Computed values

Ti$_{\mathrm{Zr}}$ in zirconium monosulfide (space group P4/nmm) (1 in every 16 substituted) was studied in r²SCAN+D3(BJ)-ATM, where its substitution energy equals 0.54 eV.